* TiPBr (space group P3m1, no. 156), neutral Br-on-P antisite defect, 27-atom supercell: PBE+D3(BJ) (remark: doubtful: the moment doesn't fit the electron count, so bands are partly filled on this k-mesh) cell spin magnetic moment 1.778 μB, highest spin moment of any atom 0.284 μB
* β-BeO, Ga-on-Be substitution, 1-in-16 replacement: DFT (r2SCAN) cell spin magnetic moment 1 μB, highest spin moment of any atom 0.334 μB
* InAl$_{5}$P$_{6}$ (space group P3m1, no. 156), neutral Al vacancy defect (site 1 of 5), 48-atom supercell: DFT (r2SCAN) (remark: doubtful: the moment doesn't fit the electron count, so bands are partly filled on this k-mesh) cell spin magnetic moment 1.445 μB, highest spin moment of any atom 0.231 μB
* GaAl$_{2}$AsSb$_{2}$ (space group P3m1, no. 156), Se-on-Sb substitution (next to 1 Al and 3 Ga), 1-in-8 replacement: DFT-LDA (remark: doubtful) cell spin magnetic moment 0.000 μB, highest spin moment of any atom 0.000 μB
* PtSSe (space group P3m1, no. 156), Bi-on-Pt substitution (next to 6 Se), 1-in-8 replacement: vdW-DF-cx (remark: doubtful) cell spin magnetic moment 0.001 μB, highest spin moment of any atom 0.000 μB
* In$_{2}$Ga$_{4}$PAs$_{5}$ (space group Pm, no. 6), Ti-on-In substitution (next to 2 As and 2 P), 1-in-4 replacement: DFT (PBEsol) cell spin magnetic moment 0.926 μB, highest spin moment of any atom 0.588 μB
* ReO3-type AlF$_{3}$, neutral F vacancy defect, 32-atom supercell: DFT (r2SCAN) cell spin magnetic moment 1 μB, highest spin moment of any atom 0.076 μB
* Y2ScInN4 (space group Pmmm), Si substituting for N (next to 2 In, 2 Sc and 2 Y), 1 in 16: DFT-LDA (remark: doubtful) cell spin magnetic moment 0.322 μB, highest spin moment of any atom 0.055 μB
* ordered Sn$_{0.5}$Ge$_{1.5}$SiN$_{4}$ (space group Pm, no. 6), neutral N vacancy defect (site 1 of 8), 28-atom supercell: DFT (r2SCAN) cell spin magnetic moment 0.958 μB, highest spin moment of any atom 0.175 μB
* Zn$_{2}$SiO$_{4}$-II, Au-on-Zn substitution, 1-in-8 replacement: DFT (PBE) cell spin magnetic moment 1 μB, highest spin moment of any atom 0.453 μB
* ZrO2 (space group Pca21), neutral Zr vacancy, 24-atom cell: DFT (r2SCAN) cell spin magnetic moment 4 μB, highest spin moment of any atom 0.850 μB
* rock-salt PbTe, neutral Pb vacancy defect, 32-atom supercell: DFT (PBEsol) (remark: doubtful: the moment doesn't fit the electron count, so bands are partly filled on this k-mesh) cell spin magnetic moment 0.952 μB, highest spin moment of any atom 0.052 μB
* Li$_{2}$CuMoWO$_{8}$ (space group P1, no. 1), neutral Li vacancy defect (site 1 of 2), 26-atom supercell: r²SCAN+rVV10 cell spin magnetic moment 1 μB, highest spin moment of any atom 0.712 μB
* cubic Na$_{2}$MoO$_{4}$, Ta-on-Mo substitution, 1-in-8 replacement: DFT (PBEsol) cell spin magnetic moment 1 μB, highest spin moment of any atom 0.179 μB
* BeMg$_{2}$S$_{2}$Se (space group P3m1, no. 156), neutral Be vacancy defect, 24-atom supercell: PBEsol+D3(BJ) cell spin magnetic moment 1.931 μB, highest spin moment of any atom 0.305 μB
* BaSrTiO4 (space group I4mm), neutral O vacancy (site 1 of 3), 35-atom cell: LDA+U (remark: doubtful: the moment doesn't fit the electron count, so bands are partly filled on this k-mesh) cell spin magnetic moment 1.773 μB, highest spin moment of any atom 0.306 μB
* GeSi3O8 (space group Cmmm), P substituting for O (site 1 of 3), 1 in 16: mBJ cell spin magnetic moment 1 μB, highest spin moment of any atom 0.530 μB
* La$_{2}$Zr$_{2}$O$_{7}$ pyrochlore, N-on-O substitution (next to 4 La), 1-in-28 replacement: DFT (PBE) cell spin magnetic moment 0.999 μB, highest spin moment of any atom 0.441 μB
* Na$_{3}$BiO$_{4}$ (space group P2/c, no. 13), Ge-on-Bi substitution, 1-in-4 replacement: r²SCAN+rVV10 cell spin magnetic moment 1 μB, highest spin moment of any atom 0.413 μB
* MgCd2ZnSe4 (space group P1), Bi substituting for Cd (site 2 of 2), 1 in 8: DFT (PBEsol) (remark: doubtful: the moment doesn't fit the electron count, so bands are partly filled on this k-mesh) cell spin magnetic moment 0.749 μB, highest spin moment of any atom 0.211 μB
* In2SeS, Sb substituting for Se in a sheet, 1 in 8: optB86b-vdW cell spin magnetic moment 1 μB, highest spin moment of any atom 0.173 μB
* ZB InAs, neutral As self-interstitial, 32-atom supercell: DFT (PBEsol) (remark: doubtful: the moment doesn't fit the electron count, so bands are partly filled on this k-mesh) cell spin magnetic moment 0.852 μB, highest spin moment of any atom 0.122 μB
* MgZnO2 (space group P3m1), Ga substituting for Zn (site 3 of 3), 16.7% Ga: DFT-LDA (remark: doubtful) cell spin magnetic moment 0.126 μB, highest spin moment of any atom 0.050 μB
* Li$_{6}$SbBi (space group R$\bar{3}$m, no. 166), Te-on-Bi substitution, -0.5% biaxial strain in the (0001) plane (cubic {111}), 1 in 4 substituted: DFT (PBE) (remark: doubtful: the moment doesn't fit the electron count, so bands are partly filled on this k-mesh) cell spin magnetic moment 0.775 μB, highest spin moment of any atom 0.020 μB